Calculated properties

compound & system & method & remark & result \\
\hline
amorphous SiO2 with 4.1 OH per nm² & MoCl5 adsorbed on a full inhibitor layer of HCOOH (bound by HCOOH + OH* → CHO2* + H2O; 4.1 per nm²), less one molecule per cell,, 1.45 nm² cell & transition-state theory on HSE06-D3(BJ)//r2SCAN+rVV10 & not checked against measurements; one patch of a glass that a learned potential made; the slab has a lower form; with estimated vibrations & Arrhenius activation energy of molecular desorption at 400 °C 1.00 eV; base-10 logarithm of the rate constant for desorption of the intact molecule in s⁻¹ at 250 °C 8.4; base-10 logarithm of the rate constant for desorption of the intact molecule in s⁻¹ at 400 °C 10.6; base-10 logarithm of the rate constant for desorption of the intact molecule in s⁻¹ at 550 °C 11.9 \\
amorphous HfO2 surface bearing 6.7 OH groups per nm² & tricarbonyl(trimethylenemethane)ruthenium adsorbed on a full inhibitor layer of 3-hexyne (bound by hexyne + H* → C6H11*; 2.5 per nm²), less one molecule per cell,, 1.19 nm² surface unit cell & transition-state theory on HSE06-D3(BJ)//r2SCAN+rVV10 & not checked against measurements; one patch of a glass that a learned potential made; with estimated vibrations & Arrhenius activation energy of molecular desorption at 250 °C 0.79 eV; base-10 logarithm of the rate constant for desorption of the intact molecule in s⁻¹ at 150 °C 8.1; base-10 logarithm of the rate constant for desorption of the intact molecule in s⁻¹ at 250 °C 9.9; base-10 logarithm of the rate constant for desorption of the intact molecule in s⁻¹ at 350 °C 11.1 \\
a-Si3N4 surface bearing 4.3 NH2 groups and 4.3 NH groups per nm² & hexanethiol adsorbed, 1.16 nm² surface unit cell & transition-state theory on HSE06-D3(BJ)//r2SCAN+rVV10 & not checked against measurements; one patch of a glass that a learned potential made; the slab has a lower form & Arrhenius activation energy of molecular desorption at 250 °C 0.92 eV; base-10 logarithm of the rate constant for desorption of the intact molecule in s⁻¹ at 150 °C 6.9; base-10 logarithm of the rate constant for desorption of the intact molecule in s⁻¹ at 250 °C 9.0; base-10 logarithm of the rate constant for desorption of the intact molecule in s⁻¹ at 350 °C 10.4; base-10 logarithm of the rate constant for desorption of the intact molecule in s⁻¹ at 450 °C 11.4 \\
amorphous Al2O3 surface bearing 7.2 OH groups per nm² & Mo(C6H6)2 adsorbed on a full inhibitor layer of acetylacetone (enol) (bound by Hacac + OH* → C5H7O2* + H2O; 3.6 per nm²), 1.11 nm² surface unit cell & transition-state theory on r2SCAN+rVV10 & not checked against measurements; a structure isn't fully relaxed; one patch of a glass that a learned potential made; the slab has a lower form; with estimated vibrations & Arrhenius activation energy of molecular desorption at 250 °C 0.56 eV; log10 of the attempt frequency for molecular desorption in s⁻¹ at 250 °C 16.4; base-10 logarithm of the rate constant for desorption of the intact molecule in s⁻¹ at 150 °C 9.7; base-10 logarithm of the rate constant for desorption of the intact molecule in s⁻¹ at 250 °C 11.0; base-10 logarithm of the rate constant for desorption of the intact molecule in s⁻¹ at 350 °C 11.9 \\